Computed values

When the Sc(Si)–P(C) complex in 4H-SiC (P63mc) (on the quasi-cubic site of C and the quasi-cubic site of Si, net spin 1 μB at charge +1 and 0 μB at charge 0) is calculated with HISS (remark: such values missed their lab check), the Franck–Condon relaxation energy in charge state +1 after a vertical transition from charge state 0 is 0.46 eV, the SHR in charge state +1, from the geometry of charge state 0 is 7.1, the ħΩ (charge +1, +1/0 configuration coordinate) is 58 meV, the Franck–Condon relaxation energy in charge state 0 after a vertical transition from charge state +1 is 0.50 eV, the SHR in charge state 0, from the geometry of charge state +1 is 7.5 and the ħΩ (charge 0, +1/0 configuration coordinate) is 61 meV.